Computed values

## FrCoAlF$_{6}$ (francium cobalt aluminum fluoride) in Imma, no. 74
r2SCAN+U results
francium electric field gradient (V$_{zz}$): -1.50 ×10²¹ V/m²
Fr-site field-gradient asymmetry parameter: 0.77
cobalt electric field gradient (V$_{zz}$): 9.28 ×10²¹ V/m²
Co-site field-gradient asymmetry parameter: 0.38
modulus of the cobalt nuclear quadrupole coupling e²Qq/h: 94.3 MHz
highest-frequency Co NQR line: 19.9 MHz